First-principles data

r2SCAN+U run on Ba3VO5 (#140) finished: hole eff. mass (c direction) = 29 m0
r2SCAN+rVV10 run on K3ScU2S6 (C2/m) finished: size of the spin moment per scandium atom with spin-orbit interaction included = 0.16 μB, size of the spin moment per uranium atom with spin-orbit interaction included = 2.35 μB, total spin moment (SOC included) = 5.77 μB per formula unit
DFT (r2SCAN) run on Li3AgU3Se8 (#166) finished: selenium 4p band centre (filled states only, valence band top at zero) = -2.76 eV
DFT (r2SCAN) run on PdZn2Al (P63/mmc) finished: wavelength of the dip in reflectivity = 550 nm, reflectivity at the dip wavelength = 46 %
DFT (r2SCAN) run on Rb3Sr2PtO6 (#12) finished: E(VB) − E(VB−1) in the spin channel of the valence-band maximum = 0.05 eV
r2SCAN+rVV10 run on SrMg2As2 (#164) finished: number of 4s electrons per arsenic atom in filled states = 1.8, arsenic 4s band centre (filled states only, valence band top at zero) = -9.85 eV, number of 4p electrons per arsenic atom in filled states = 5.0, arsenic 4p band centre (filled states only, valence band top at zero) = -1.70 eV
DFT (r2SCAN) run on SrPbCdO2Br2 (#8) finished: rate of change of the band gap with pressure = -7.5 meV/GPa, calculated change in band gap per unit volumetric strain = 0.29 eV, calculated dE_g^dir/d ln V = 0.00 eV, bulk modulus = 38.5 GPa
DFT (r2SCAN) run on Hf2Ni9Cu (#123) finished: shortest Ni–Cu bond length = 2.47 Å, shortest Ni–Ni bond length = 2.47 Å, shortest Hf–Ni bond length = 2.59 Å
DFT (r2SCAN) run on LaIrSbO6 (#149) finished: effective mass of electrons = 6.90 m0
DFT (r2SCAN) run on YRh3Cu2 (#191) finished: R at λ = 450 nm = 62 %, R at λ = 550 nm = 68 %, R at λ = 633 nm = 68 %, R at λ = 650 nm = 68 %
DFT (r2SCAN) run on ZrVGa2 (Pnma) finished: Fermi-level density of states = 0.55 per eV per atom
DFT (r2SCAN) run on CuNbSe2 (#186) finished: interband absorption onset energy = 1.12 eV, solar energy absorption of an opaque layer = 57 %, visible light transmittance of a 10 nm film = 34 %, spectral extent of optical hyperbolicity = 0.00 eV, avg. Im ε_inter for λ from 800 to 2500 nm = 4.2
DFT (r2SCAN) run on V13Mo2 (#2) finished: shortest V–Mo bond length = 2.54 Å, shortest V–V bond length = 2.55 Å
r2SCAN+rVV10 run on C12H8CuN10 (#14) finished: mean Bader effective charge QB of Cu = 1.26 e, mean Bader effective charge QB of C = 0.98 e, mean Bader effective charge QB of N = -1.39 e, mean Bader effective charge QB of H = 0.11 e
DFT (r2SCAN) run on La6InSn2 (#189) finished: logarithmic volume derivative of the magnetic moment = 0.32, bulk modulus = 43.6 GPa
r2SCAN+U+rVV10 run on Fe2SnI8 (#12) finished: shortest Fe–I bond length = 2.51 Å, shortest Sn–I bond length = 3.14 Å